| formula | space group | system | theory | remark | result |
|---|---|---|---|---|---|
| gas-phase dissociative ionization e⁻ + NiCl2(cod) → NiCl(cod)⁺ + Cl + 2 e⁻ | - | cod: 1,5-cyclooctadiene | r2SCAN-D4//ωB97X-D3(BJ) | not checked against measurements; a ground state's spin is unsure | thermodynamic energy threshold E_thr at 0 K 10.12 eV |
| β-silicon nitride | - | defect pair of hafnium on the silicon site and phosphorus on the silicon site, charge -1, C1 but nearly Cs symmetry, local vibrational mode: the only one, mostly of atoms other than the defect's P, in a phonon gap | DFT-r2SCAN | the structure may be metastable in r2SCAN | mode kinetic energy fraction on N at 1.70 Å from the defect's P 0.34; mode kinetic energy fraction on N at 1.71 Å from the defect's P 0.15; mode KE fraction on one Si (2.49 Å from defect P) 0.07; mode KE fraction on one Si (2.46 Å from defect P) 0.04; KE(defect P)/KE(mode) 0.03 |
| IGZO (InGaZnO4) | P2/m | defect pair of fluorine on the oxygen site and an interstitial fluorine atom, cation-ordered structure, lowest-energy configuration for each charge state | HSEsol | its two charges lie on unlike sites or axes; not checked against measurements | charge-state transition level (0/+) referenced to the VBM 0.41 eV; pressure coefficient of the energy separation from the VBM up to the (+1/0) level -13 meV/GPa; shift per unit pressure of the (+1/0) trap depth measured from the conduction band edge, EC − ET 36 meV/GPa |
| dangling bond on a Ga atom back-bonded to two As and one O, near the interface between Al2O3 and GaAs(001) terminated by Ga | - | 0.5 Å into the GaAs from interface 2, the lower cation-terminated (001) face of GaAs against Al2O3, total charge +1, reaction: Ga-H + H in a bond of the channel → bare Ga + H2 | HISS | one path at one site in one model; the bonds that change differ from those named; not checked against measurements | activation energy of the reverse reaction 1.26 eV |
| Sc-doped polar orthorhombic Hf0.5Zr0.5O2 (Pca2₁) with Sc on 18.8% of cation sites and charge-compensating vacancies on 4.69% of O sites | - | zero stress, one Hf13Zr13Sc6O61 special quasirandom structure (SQS) | DFT-PBEsol | the polar phase is strongly distorted; a more distorted form of the stress-free polar phase is lower; linear only in small fields | mean static dielectric constant at fixed strain 30.8; static relative permittivity εr along the long axis a at constant strain 24.5; clamped static relative permittivity along b 27.9; ε33^S (static, polar axis c) 40.1 |
| gas-phase dissociation AlMe(NHtBu) → Al(NHtBu) + CH3 | - | - | PBE0-D3(BJ)//ωB97X-D3(BJ) | not checked against measurements | energy required to break the bond at T = 0 K 1.76 eV |
| molybdenum at a Σ5 coincidence-site-lattice symmetric tilt boundary in fcc Rh, (210) plane and [001] tilt axis | - | on Rh sites, solute coverage 3.1 atoms/nm² | r2SCAN + Landauer transport | this method missed its lab check on pure metals' clean boundaries; may not be converged | change in specific resistance relative to the clean grain boundary 0.134 fΩ m²; specific resistance (resistance × area) 0.443 fΩ m²; average electron reflection coefficient 51.1 %; Landauer conductance per unit area 1.152 ×10¹⁵ S/m² |
| diamond cubic silicon | - | defect pair of tin at a substitutional site and an interstitial carbon atom, charge +1, spin 1/2, about Cs symmetry, nucleus: Si with 4 Si at 2.31 to 2.36 Å, 3.39 Å from the atom with the most spin, mean of 2 alike | DFT-HSE06 | sensitive to the k-mesh; rough, as it's sensitive to the k-mesh; the isotropic part lacks core polarization | eigenvalue of A(²⁹Si) closest to zero -31.2 MHz; median-magnitude eigenvalue of A(²⁹Si) -31.8 MHz; largest-magnitude principal component of A(²⁹Si) -48.7 MHz |
| Si(001)–SiO2 interface model 2 | - | added F atom (bonded to 1 Si at 1.61 Å; 0.2 Å into the amorphous SiO2 from the interface) at a regular Si-Si bond with added 2 F (charge 0; 1.1 Å into the Si from the interface) in a stack | HSE06 ΔSCF | atoms' shifts narrowly missed their lab check; one small model of the interface | EB(F 1s) relative to the Si VBM, calibrated with one experimental line 685.38 eV |
| the gas-phase dissociative ionization e⁻ + GaMe(OMe)2 → GaMe(OMe)⁺ + OCH3 + 2 e⁻ | - | - | PBE0-D3(BJ)//ωB97X-D3(BJ) | not checked against measurements | thermodynamic energy threshold E_thr at 0 K 10.23 eV |
| amorphous Al2O3 with 7.2 OH/nm² | - | inhibitor layer of CF3C2H4SH (bound by CF3C2H4SH + OH* → C3H4SF3* + H2O), A = 1.11 nm² per cell | rev-vdW-DF2//r2SCAN+rVV10 | r2SCAN+rVV10 missed its lab check on layers' densities and losses; one patch of a glass that a learned potential made; the full layer is unfavourable at 200 °C and 100 Pa; the slab has a lower form | saturation uptake per unit area, until sites run out or further molecules gain over 0.5 eV less than the first 2.7 molecules per nm² |
| clean W(110) | - | reaction MoF6 → MoF5* + F* at a full inhibitor layer of bis(dimethylamino)dimethylsilane (bound by SiMe2(NMe2)2 → SiC4H12N* + C2H6N*; 1.3 per nm²), less one molecule per cell,, A = 1.48 nm² per cell | rev-vdW-DF2//r2SCAN+rVV10 | not checked against measurements; from a constrained structure, not a true saddle | transition-state level, with the zero of energy at the separated reactants -3.63 eV; transition-state energy difference between the inhibited and uninhibited surfaces (inhibited − uninhibited, each at its best site) -1.03 eV |
| amorphous In-Ga-Zn oxide (In:Ga:Zn = 5:1:3) | - | Zn atom (bonded to 4 O; 3.71 Å from the defect) at an O vacancy holding one H (charge +1; as H on metal; the missing O was bonded to 3 In and 1 Zn; nearest metals Zn at 1.8 Å, In at 2.2 Å, In at 2.3 Å, In at 2.5 Å and In at 3.6 Å) | LAK on r2SCAN geometries | such values missed their lab check; a learned potential made the glass | C_Q(⁶⁷Zn) 18.6 MHz |
| amorphous indium gallium zinc oxide with an atomic ratio of In:Ga:Zn = 3:1:1 | - | O atom (neighbours Ga at 1.84 Å (which has 4 O), Zn at 2.04 Å (4 O), Zn at 2.07 Å (5 O), In at 2.15 Å (6 O)), no defects, quench #2, broadening = 1 eV, energy calibrated to expt. ZnO peak | LAK with a full core hole on r2SCAN geometries | such values missed their lab check; a learned potential made the glass | O K-edge onset energy (σ = 0.25 Mb) 532.73 eV; O K-edge absorption centroid position in the 528–548 eV window 538.59 eV; photon energy of the 1st of 3 absorption maxima at the oxygen K edge 535.0 eV; O K-edge absorption peak energy (2nd of 3 peaks) 537.9 eV; energy of the 3rd of 3 absorption maxima at the oxygen K edge 544.6 eV |
| gas-phase dissociative ionization e⁻ + CuCp(N2) → Cu(N2)⁺ + Cp + 2 e⁻ | - | - | B2GP-PLYP-D3(BJ)//ωB97X-D3(BJ) | not checked against measurements | thermodynamic energy threshold E_thr at 0 K 10.33 eV |
| LaF3(0001) facet | - | reaction La* + NH3(g) → La(NH3)* at a top La atom (originally bonded to 9 F), surface area of 1.33 nm² per cell | ωB97M-V//r2SCAN+rVV10 | not checked against measurements | reaction energy for uptake of the ligand -0.93 eV |
| the gas-phase dissociative ionization e⁻ + Sn(NMe2)2 → Sn(NMe2)⁺ + NMe2 + 2 e⁻ | - | - | B2GP-PLYP-D3(BJ)//ωB97X-D3(BJ) | not checked against measurements | thermodynamic energy threshold E_thr at 0 K 8.82 eV |
| the gas-phase reaction CuCp(OH2) → CuCp + H2O | - | - | PBE0-D3(BJ) | this method missed its lab check | BDE_298 84.7 kJ mol⁻¹; entropy change of the reaction at 298 K and 1 bar 111 J/(mol K) |
| gaseous MoMe(CO) | - | name: carbonyl(methyl)molybdenum | r2SCAN-D4//ωB97X-D3(BJ) | - | E_elec(S = 3/2) − E_elec(S = 5/2) 0.15 eV |
| clean (001) surface of monoclinic WO3 | - | ordered monolayer of the carboxylic acid C12H24O2 (R-COOH → RCOO* + H*, R = undecyl, H* on a surface anion) | optB88-vdW on rev-vdW-DF2 geometries | this kind of calculation missed its lab check; at one density or more, protons moved, so the layer isn't quite the equation's product | grafting density that minimizes the energy per molecule (candidates 1.84 and 3.69) 3.69 molecules/nm² |
| Gd-doped polar orthorhombic HfO2 (Pca2₁) with Gd on 6.25% of cation sites and charge-compensating vacancies on 1.56% of O sites | - | biaxially strained (+2%) (001) film, one Hf30Gd2O63 special quasi-random supercell, monodomain state, direction 1 the long axis and direction 3 the polar axis, with P measured from fluorite | DFT-r2SCAN | not checked against measurements | piezoelectric tensor element e33 -2.12 C/m²; piezoelectric tensor element e31 -3.60 C/m²; piezoelectric tensor element e32 -2.01 C/m²; piezoelectric tensor element e15 -0.72 C/m²; piezoelectric tensor element e24 0.32 C/m² |
| the gas-phase dissociative ionization e⁻ + Al(EtCp)Me2 → Al(EtCp)Me + CH3⁺ + 2 e⁻ | - | - | ωB97M-V//ωB97X-D3(BJ) | not checked against measurements | thermodynamic energy threshold E_thr at 0 K 13.14 eV |
| Mo(110) with one Mo atom 2.1 Å below the surface replaced by Sn | - | - | r2SCAN+rVV10 on rescaled rev-vdW-DF2 geometries | the same calculation in rev-vdW-DF2 missed its lab check on pure metals | formation energy of substitutional Sn on the Mo site (relative to bulk solid α-Sn and Mo) 0.79 eV; E_seg (vs. equivalent site 4.4 Å deep, negative when this site is preferred) 0.24 eV |
| unsupported ultrathin film of rutile-phase GeO2 (P42/mnm) consisting of 6 cation planes parallel to (101) | - | 2 by 1 cell, each surface having taken up 5 H2O for every 46 Å² | one-shot HSE06 on r2SCAN+rVV10 orbitals and geometries | not checked against measurements; some molecules are loosely bound and turn easily; sensitive to the arrangement of H; the k-mesh can miss a band edge | E_vac − E_VBM averaged over both surfaces 7.94 eV; mean electron affinity of the two faces 3.81 eV; calculated band gap (counting any surface states) 4.13 eV |